Computed values

β-Si₃N₄(101̄0) functionalized with NH₂ at 4.5/nm² and NH at 4.5/nm², band of the N-H stretch of weakly hydrogen-bonded NH bonded to two Si (3 modes per cell) at the reacting site after the step N-H* + HfCl4 → N-HfCl3* + HCl, 1.3 nm² cell; r2SCAN+rVV10 (remark: such values missed their lab check in r2SCAN+rVV10; the product may have lower forms; rough for a hydrogen-bonded group); Morse estimate of the anharmonic vibrational wave number 3321 1/cm
SiO₂(101) (α-cristobalite, 4.9 single silanols/nm²), band of the O-H stretch of weakly hydrogen-bonded OH bonded to Si (the lower in wavenumber of 2 such; 2 modes per cell) at the reacting site before the step O-H* + SiMe3(OMe) → O-SiMe2(OMe)* + CH4, 1.6 nm² cell; r2SCAN+rVV10 (remark: such values missed their lab check in r2SCAN+rVV10; rough for a hydrogen-bonded group); Morse estimate of the anharmonic vibrational wave number 3499 1/cm